amorphous In-Zn-O with In:Zn = 5:1, O atom (of those within 4 Å) whose 1s level changes most at an O vacancy (charge 0)
functional: r2SCAN with a full core hole
remark: such values missed their lab check; a learned potential made the glass; most sites may ionize in a larger cell; some sites aren't minima in HSE06; some sites include a lasting rearrangement of the glass
8-site average of the K-edge NEXAFS centroid shift for O bonded to 3 In and 1 Zn, with respect to the same atom in the defect-free cell: -0.02 eV
O K-edge XAS centroid shift versus the same atom in the defect-free cell, averaged over 4 sites with 4 In neighbours: -0.29 eV

amorphous In-Ga-O with In:Ga = 1:1, O atom (of those within 4 Å) whose 1s level changes most at an O vacancy (charge +2)
functional: r2SCAN with half a core hole
remark: such values missed their lab check; a learned potential made the glass; some sites aren't minima in HSE06; some sites include a lasting rearrangement of the glass
⟨ΔE<sub>centroid</sub>⟩ (O K-edge XAS, same atom with defect minus without, mean over 38 sites): -0.09 eV
O K-edge absorption centroid shift relative to the same atom without the defect, minimum over 38 sites: -0.62 eV
change in centroid energy of an atom's O K-edge absorption on introducing the defect, highest of 38 sites: 0.48 eV
SD (1σ) of the shift in O K-edge XANES centroid energy over 38 sites: 0.25 eV
10-site average of the K-edge NEXAFS centroid shift for O bonded to 2 In and 1 Ga, with respect to the same atom in the defect-free cell: -0.10 eV
3-site average of the K-edge NEXAFS centroid shift for O bonded to 2 In and 2 Ga, with respect to the same atom in the defect-free cell: -0.23 eV